First-principles data

1. otherwise H-covered Si(001)-2×1, with its top layer of Ge, reaction PHC(CH3)3* → PH2* + CH2C(CH3)2(g) (β-hydride elimination; the group's β H atom goes to the P atom that bore the alkyl) at the two atoms of one dimer (Ge-PHC(CH3)3 and Ge-H), 2.36 nm² cell: r2SCAN+rVV10 new H-P bond length in the product 1.42 Å